Calculated properties

crystal, case, theory, remark, result
amorphous Ga-Zn-O with Ga:Zn = 1:5, "Zn atom (bonded to 5 O; 3.84 Å from the defect) at an O vacancy (charge +2; the missing O was bonded to 1 Ga and 3 Zn; nearest metals Zn at 1.8 Å, Zn at 2.1 Å, Zn at 2.3 Å, Ga at 2.5 Å and Zn at 3.2 Å)", HSE06 on r2SCAN geometries, such values missed their lab check; a learned potential made the glass, ⁶⁷Zn quadrupolar coupling constant C_Q 12.0 MHz
amorphous oxide with a metal composition of In:Ga:Zn = 1:3:6, "Zn atom (bonded to 3 O and 1 H; to 5 O without the defect; 1.80 Å from the defect) at two interstitial H from a split H2 (charge 0; as one H on metal and a hydroxyl; the metals nearest to either H are Zn at 1.7 Å, Zn at 1.8 Å, Ga at 2.3 Å, Zn at 2.5 Å and In at 2.7 Å)", LAK on r2SCAN geometries, "such values missed their lab check; a learned potential made the glass; the sign means little, as η is near 1", ⁶⁷Zn quadrupolar coupling constant C_Q -26.2 MHz
amorphous Ga-Zn-O with Ga:Zn = 1:2, "Zn atom (bonded to 4 O; 3.40 Å from the defect) at an O vacancy holding one H (charge +1; as H on metal; the missing O was bonded to 1 Ga and 2 Zn; nearest metals Ga at 1.7 Å, Zn at 1.9 Å, Zn at 3.3 Å, Zn at 3.3 Å and Ga at 3.3 Å)", HSE06 on r2SCAN geometries, such values missed their lab check; a learned potential made the glass, ⁶⁷Zn quadrupolar coupling constant C_Q 13.3 MHz
amorphous In-Zn-O with In:Zn = 1:5, "Zn atom (bonded to 4 O; 3.77 Å from the defect) at interstitial H (charge -1; as H on metal; nearest metals Zn at 1.7 Å, Zn at 1.7 Å, Zn at 2.1 Å, Zn at 2.6 Å and In at 3.1 Å)", HSE06 on r2SCAN geometries, such values missed their lab check; a learned potential made the glass; usually not the lowest form at this charge, ⁶⁷Zn quadrupolar coupling constant C_Q 22.7 MHz
amorphous In-Zn-O with In:Zn = 1:2, "Zn atom (bonded to 5 O at 1.94 to 2.45 Å), sample 3, generated by quenching, no defect introduced", DFT (r2SCAN), such values missed their lab check; a learned potential made the glass, ⁶⁷Zn quadrupolar coupling constant C_Q -12.1 MHz; asymmetry η_Q of the quadrupole coupling tensor 0.40
amorphous In-Ga-Zn oxide (In:Ga:Zn = 2:1:3), "Zn atom (bonded to 4 O at 1.89 to 2.00 Å), defect-free, quenched sample 5", DFT (r2SCAN), such values missed their lab check; a learned potential made the glass, ⁶⁷Zn quadrupolar coupling constant C_Q -19.2 MHz; asymmetry η_Q of the quadrupole coupling tensor 0.67